DFT results

formula  symmetry  case  experiment  functional  remark  result
Sn4Ge3  P1  neutral lithium in an interstitial position (Li_i), 28-atom simulation cell, Ge-rich chemical potentials  -  r²SCAN+D3(BJ)  -  formation energy -0.34 eV
TiAu9  C2/m  -  -  r²SCAN  -  lattice constant a 9.146 Å; lattice constant b 4.065 Å; lattice constant c 9.334 Å; density 17.43 g/cm³; mean distance to the nearest neighbour 2.847 Å; β of the conventional cell 91.73 °
La2ScRh4Ge3  C222  Ga substituting for Ge (8-fold site), 1 in 9  -  r²SCAN+D3(BJ)  doubtful: it includes the strain energy of another functional's geometry  substitution energy 0.32 eV
Tl3OAt  P6_3/mmc  neutral hydrogen in an interstitial position (H_i), simulation box of 30 atoms  -  r²SCAN  -  net spin moment of the cell 1 μB
Ti5CuAl4  P4/mmm  -  -  r²SCAN  -  elastic constant C33 183.0 GPa; elastic constant C44 114.9 GPa; Poisson's ratio (Hill average) 0.256; longitudinal speed of sound in a polycrystal 7.102 km/s; transverse speed of sound in a polycrystal 4.066 km/s; elastic Debye temperature 537.8 K
chalcopyrite CuBSe2  I-42d  iron atom occupying a copper lattice site (FeCu), on 1 of 8 sublattice sites  -  PBEsol  -  substitution energy 1.11 eV
Ni2AuCu8  -  (001) film, thickness ≈ 11 Å, indices referred to the ordered cell, Ag substituted for the outermost Cu  -  HSE06  -  work function 4.11 eV
EuPdP  P63/mmc  (11-20) surface, 6.2 Å film  -  PBEsol  -  theoretical band gap 0.00 eV
La5Zn2Sn  I4/mcm  copper atom occupying a zinc lattice site (CuZn), on 1 of 8 sublattice sites  -  WC  doubtful: it includes the strain energy of another functional's geometry  substitution energy 0.43 eV
In3AlP2Sb2  Amm2  neutral antisite aluminum on the indium sublattice (AlIn) (site 2 of 2), simulation box of 32 atoms  -  HSE06  -  mean outward shift of the defect site's first shell of neighbours -0.134 Å; largest shift of a host atom 0.140 Å
CdBiAsO5  P-1  -  -  r²SCAN  -  median energy of the optical transitions 7.795 eV
ZrTiGe2O8  P2  palladium atom occupying a germanium lattice site (PdGe) (site 1 of 2), on 1 of 4 sublattice sites  -  r²SCAN  -  lattice constant a 4.635 Å; lattice constant b 5.399 Å; lattice constant c 4.980 Å; mean distance from the doped site to its 6 nearest neighbours 1.994 Å; change in volume per atom 2.169 %
Ti2RhSi2  P4/mbm  -  -  vdW-DF3-opt1  -  density of states within about 0.2 eV of the Fermi level 0.575 states/eV per atom
Sc2Ta3C4  C2/m  (001) surface, d_slab = 20.6 Å  -  PBEsol  -  surface energy 1.77 J/m2
orthorhombic calcium zirconium oxide  Pnma  -  a = 4.02 Å (perovskite, pseudocubic cell, on the paper's own axes)  PBEsol  -  lattice constant a 5.751 Å; lattice constant b 7.981 Å; lattice constant c 5.558 Å
Sc3Ru2Pt  P4/mmm  (110) surface, d_slab = 9.1 Å  -  PBEsol  -  work function 4.12 eV